With MACE-MPA-0 (machine-learned potential), we obtain for SnSiGe3O9 (C2) (remark: doubtful: the cell and its end members may not have kept one structure) an energy of mixing from SnGe4O9 and SnSi4O9 in the C2 structure of 28.19 meV/atom.